Calculations on an atomically thin sheet of Cl3 Ti1 with PBEsol yield a mean nearest-neighbor separation of 2.395 Å, a vertical height h between the lowest and highest atoms of 2.796 Å, an a-axis length of 5.907 Å and an average distance from the Ti site to its 6 nearest neighbors of 2.395 Å.
With PBEsol, we obtain for ordered Sn₀.₁Si₀.₄Ge₀.₅ in Cm, no. 8 (ε = +1.5% along [010], all other strain components zero) a mean nearest-neighbor separation of 2.421 Å, a minimum first-shell distance around Sn of 2.593 Å and a distance from Sn to its farthest first-shell neighbor of 2.630 Å.
With PBEsol, we obtain for Fe2 Mn1 Ni2 Pd1 in Cm, no. 8 (+2.4% equibiaxial strain in (001), other strain components zero) a mean nearest-neighbor separation of 2.492 Å, a minimum first-shell distance around Pd of 2.557 Å and a distance from Pd to its farthest first-shell neighbor of 2.654 Å.
With r2SCAN, we obtain for a sheet of TiSn2S3Se3 (+1% uniaxial strain along a shortest lattice vector, other dimensions held) a mean nearest-neighbor separation of 2.533 Å, a vertical height h between the lowest and highest atoms of 2.933 Å, a minimum first-shell distance around S of 2.396 Å and a distance from S to its farthest first-shell neighbor of 2.642 Å.
With PBE, we obtain for Rb4 S4 Sn1 in P4̄3m, no. 215 (at the lattice parameters of Cs₄SnS₄) a mean nearest-neighbor separation of 2.880 Å and an average distance from the Rb site to its 7 nearest neighbors of 3.617 Å.
With r2SCAN, we obtain for Ba1 O6 Sr1 Ti2 in P4/mmm, no. 123 (at the lattice parameters of BaSrHf₂O₆) a mean nearest-neighbor separation of 2.222 Å and an average distance from the Ti site to its 6 nearest neighbors of 2.067 Å.
With PBEsol, we obtain for As2 Ga6 P1 Sb3 in Pm, no. 6 (at the lattice parameters of In₆PAs₂Sb₃) a mean nearest-neighbor separation of 2.634 Å and an average distance from the Ga site to its 4 nearest neighbors of 2.717 Å.
With PBE+D3(BJ), we obtain for Mo1 S3 Se1 Ti1 in P3m1, no. 156 (at the lattice parameters of WMoS₃Se) a mean nearest-neighbor separation of 2.416 Å and an average distance from the Ti site to its 6 nearest neighbors of 2.396 Å.
With PBE, we obtain for ordered Ga₀.₆Al₀.₄Sb in R3m, no. 160 (ε = +3% along [112̄0], all other strain components zero) a mean nearest-neighbor separation of 2.707 Å, a minimum first-shell distance around Ga of 2.702 Å and a distance from Ga to its farthest first-shell neighbor of 2.736 Å.
Calculations on Ba2 Hf1 O6 Zr1 in P4/mmm, no. 123 (at the lattice parameters of Sr₂HfZrO₆) with PBE yield a mean nearest-neighbor separation of 2.250 Å and an average distance from the Ba site to its 12 nearest neighbors of 2.942 Å.
With r2SCAN+D3(BJ), we obtain for S1 Sn1 Te1 in P6₃mc, no. 186 (at the lattice parameters of WSTe) a mean nearest-neighbor separation of 2.716 Å and an average distance from the Sn site to its 6 nearest neighbors of 2.809 Å.
With PBEsol, we obtain for In3 Rb1 Se2 in P3̄m1, no. 164 (at the lattice parameters of RbAu₃Se₂) a mean nearest-neighbor separation of 3.154 Å and an average distance from the In site to its 2 nearest neighbors of 3.024 Å.